DFT results

Formula & Symmetry & Method & Result \\
\hline
Y₅PtAu₂ & Pbam & DFT (r2SCAN) & shortest Y–Pt bond length 2.71 angstrom; shortest Y–Au bond length 2.90 angstrom \\
Sr₂AgGa₄Sn₃ & P4̄m2 & DFT (r2SCAN) & shortest Ga–Sn bond length 2.68 angstrom; shortest Ag–Ga bond length 2.75 angstrom; shortest Sr–Ag bond length 3.58 angstrom \\
Ag₂InCl₅ & Cm & r2SCAN+rVV10 & shortest In–Cl bond length 2.46 angstrom; shortest Ag–Cl bond length 2.61 angstrom \\
C₆H₅N₃O₂ & P2₁2₁2₁ & r2SCAN+rVV10 & shortest C–H bond length 1.07 angstrom; shortest O–N bond length 1.26 angstrom; shortest C–N bond length 1.35 angstrom \\
CaGdAgF₆ & P6̄ & DFT (r2SCAN) & shortest Ag–F bond length 2.32 angstrom; shortest Gd–F bond length 2.33 angstrom; shortest Ca–F bond length 2.37 angstrom \\
ordered Ba₀.₇₅Sr₀.₂₅Te & Cmmm & r2SCAN+rVV10 & shortest Sr–Te bond length 3.41 angstrom; shortest Ba–Te bond length 3.47 angstrom \\
Ba₅Sb₃F & I4/mcm & r2SCAN+rVV10 & shortest Ba–F bond length 2.62 angstrom; shortest Ba–Sb bond length 3.40 angstrom \\
Cu₅ZnGa₂ & P4/mmm & DFT (r2SCAN) & dNN(Cu–Cu) 2.52 angstrom; shortest Cu–Ga bond length 2.52 angstrom; shortest Cu–Zn bond length 2.54 angstrom \\
La₃Sb₂Te & Immm & r2SCAN+rVV10 & shortest La–Sb bond length 3.22 angstrom; shortest La–Te bond length 3.25 angstrom \\
BaGeTeO₆ & P6̄c2 & DFT (r2SCAN) & shortest Ge–O bond length 1.91 angstrom; shortest Te–O bond length 1.93 angstrom; shortest Ba–O bond length 2.69 angstrom \\
TlYBeF₆ & P2₁/m & DFT (r2SCAN) & shortest Be–F bond length 1.53 angstrom; shortest Y–F bond length 2.24 angstrom; shortest Tl–F bond length 2.81 angstrom \\
Mn₃Al₂Ge & Cmmm & DFT (r2SCAN) & shortest Mn–Al bond length 2.66 angstrom; shortest Mn–Ge bond length 2.67 angstrom \\
CsAsS & C2/m & r2SCAN+rVV10 & shortest As–S bond length 2.18 angstrom; shortest Cs–S bond length 3.46 angstrom \\
LiPu4O12 & C2/m & DFT (r2SCAN) & shortest Pu–O bond length 1.83 angstrom; shortest Li–O bond length 2.03 angstrom \\
RaAc₂Mn₂O₇ & I4/mmm & r2SCAN+U & shortest Mn–O bond length 2.01 angstrom; shortest Ac–O bond length 2.52 angstrom; shortest Ra–O bond length 2.83 angstrom \\
WMnPt₆ & P4/mmm & DFT (r2SCAN) & dNN(Pt–Pt) 2.74 angstrom; shortest W–Pt bond length 2.74 angstrom; shortest Mn–Pt bond length 2.78 angstrom \\